Computed values

At the r2SCAN meta-GGA level, a (010)-oriented surface of VO2 (space group Cmcm) (slab thickness = 10.4 Å) shows a maximum local spin moment of 1.341 Bohr magnetons. According to r²SCAN+rVV10, a neutral S vacancy (site 3 of 5) in Pb5SnS5Se (space group Pm) (24-atom cell, from the pure elements) has a formation energy of 2.5 eV. At the r2SCAN meta-GGA level, a (010)-oriented surface of GaAl4P4As (space group Cm) (slab thickness = 5.8 Å) shows a surface energy γ of 1.0 J m-2. At the DFT-LDA level, the point defect Sb_{Ge} (next to 3 Ge, 2 Ni, 2 Pd and 2 Zr) in Zr2PdNiGe4 (space group Pm) (1 out of 16) shows a DOS within ~0.4 eV of EF of 0.412 states/eV per atom. At the DFT (PBEsol) level, the point defect Si_{Nb}× in TiSiNbGe3 (space group C2) (36-site supercell, all Δμ = 0 relative to the elemental phases) shows a formation energy of 3.9 eV. According to r²SCAN+SOC, the point defect V_{Sn}× (site 3 of 3) in Sr2MgGa3Sn4 (space group P-4m2) (30-site supercell, all Δμ = 0 relative to the elemental phases) (remark: doubtful: it includes the strain energy of another functional's geometry) has a formation energy of 0.7 eV. At the HSE06 hybrid DFT level, the point defect Nb_{Ta} (next to 7 Al, 5 Cu, 1 Ta and 3 W) in Ta3WCu4Al4 (space group Cm) (1 out of 9) shows a DOS within ~0.4 eV of EF of 0.279 states/eV per atom. At the PBEsol+D3 level, SnGe4Si (space group Cm) (remark: doubtful: it includes the strain energy of another functional's geometry) shows a ΔHf of 0.0 eV atom⁻¹. At the r2SCAN meta-GGA level, the point defect Ge_{Pt}× (site 2 of 2) in Ba2Pt6SnGe (space group C2/m) (30-atom supercell) shows a mean radial shift ⟨Δr⟩ of the defect's first neighbours (negative if inward) of -0.016 angstrom and a maximum change in position of a host atom of 0.215 angstrom. At the HSE06 hybrid DFT level, the point defect Se_{Zn} in chalcopyrite-type ZnGeP2 (1 out of 8) (remark: doubtful: it includes the strain energy of another functional's geometry) shows a substitution energy of 3.1 eV. At the r2SCAN meta-GGA level, a (10-10)-oriented surface of Y3Sb2S (space group P-3m1) (slab thickness = 10.8 Å) shows a vacuum work function of 3.4 eV. According to HSE06 hybrid DFT, a (100)-oriented surface of EuRh2Ge2 (space group I4/mmm) (slab thickness = 6.2 Å) has a DOS within ~0.2 eV of EF of 0.494 states/eV per atom, a spin polarization P close to the Fermi level of 10.38 % and a maximum local spin moment of 6.985 Bohr magnetons. According to HSE06 hybrid DFT, the point defect S_{Br} (2-fold site) in TlPbBr3 (space group Cmcm) (1 out of 18) has a lattice parameter a of 4.419 angstrom, a lattice parameter b of 14.68 angstrom, a unit-cell edge length c of 11.22 angstrom, a mean distance between the dopant and its 2 nearest neighbours of 2.718 angstrom and a relative change in mean atomic volume of 0.343 %. According to MACE-MPA-0 (machine-learned potential), the point defect Sn_{Mg} (next to 3 Mg, 3 Pd and 1 Zn) in Mg6Pd2Zn (space group P-3m1) (1 out of 24) has a substitution energy of -0.1 eV. As measured, bulk AlP (phase not stated) has a band gap of 2.5 eV (rounded value). According to HSE06 hybrid DFT, a (001)-oriented surface of AlP (space group P42/mnm) (slab thickness = 3.9 Å) has a computed bandgap energy of 3.1 eV. At the r2SCAN meta-GGA level, Ca3Mg8La (space group R3m) shows a DOS within ~0.4 eV of EF of 0.674 states/eV per atom. According to HSE06 hybrid DFT, Mg2AuSn (space group P4/mmm) has a computed bandgap energy of 0.0 eV. According to r²SCAN+D3(BJ), the point defect V_{Te}× (site 8 of 8) in Ti2Pd3Te8Se2 (space group P3m1) (45-atom supercell) has a DOS within ~0.4 eV of EF of 0.557 states/eV per atom. At the rMS-RPBEl level, a thin (110)-oriented layer of HfPtNiIn (thickness of about 9 Å, with substitution of the outermost In by Ga) shows a DOS within ~0.2 eV of EF of 0.656 states/eV per atom. At the GAM level, a 2D sheet of Nb2CSe2 (space group P-3m1) (1L) shows a DOS within ~0.2 eV of EF of 0.197 states/eV per atom. According to PBEsol+DMFT, a thin (001)-oriented layer of NiCuTe (slab thickness of about 12 Å, surface indexed in the ordered cell) has a largest lasting magnetic moment of any d shell in the paramagnetic regime of 0.097 Bohr magnetons, a maximum equal-time d-shell moment of 0.936 Bohr magnetons and a quasiparticle mass enhancement of 1.290. At the r²SCAN0 level, Mg2Hg2PbGe3As8 (space group C2) (remark: doubtful: it includes the strain energy of another functional's geometry) shows an energy of mixing ΔE_mix (reference states: MgHgPb2As4 and MgHgGe2As4, both in space group I-4) of 11.24 meV per atom. At the r2SCAN meta-GGA level, the point defect Ta_{Nb} in Ti2NbMo5 (space group I4/mmm) (1 out of 4) shows a DOS within ~0.4 eV of EF of 0.992 states/eV per atom. At the SG4 level, FrICl2 (space group R-3m) shows a CBM effective mass of 0.77 m₀. According to SevenNet-l3i5 (machine-learned potential), PtPd5GeSi2 (space group Amm2) (remark: without LO-TO splitting) has a highest Γ-point phonon frequency of 380 cm^-1. According to DFT (PBEsol), the point defect V_{B}× in PbB2ZrO6 (space group R-3) (30-atom supercell) has a cell spin magnetic moment of 0.913 Bohr magnetons and a maximum local spin moment of 0.162 Bohr magnetons. According to r2SCAN meta-GGA, the point defect V_{H}× (site 2 of 2) in Cs5H4Br (space group C2/m) (30-atom supercell) has a cell spin magnetic moment of 1 Bohr magnetons and a maximum local spin moment of 0.026 Bohr magnetons. According to GW (G0W0@r²SCAN), Sr2H2BrI (space group P4mm) has a computed largest Eg near the Fermi energy of 5.521 eV and a computed ε(lowest unoccupied) − ε(highest occupied) of 5.521 eV. At the DFT (PBEsol) level, CaMgSi2P4 (space group I-4) (remark: without LO-TO splitting) shows a highest Γ-point phonon frequency of 512 cm^-1. According to HSE06 hybrid DFT, a (0001)-oriented surface of Mg4PdAu2 (space group R-3m) (slab thickness = 14.6 Å) has a vacuum work function of 3.5 eV. According to PET-OMat-S (machine-learned potential), Ta2Nb2Pt5 (space group Immm) has a ΔHf of -0.5 eV atom⁻¹. According to DFT (PBEsol), a (11-20)-oriented surface of CsYMnBr6 (space group P312) (slab thickness = 7.0 Å) has a computed bandgap energy of 2.4 eV.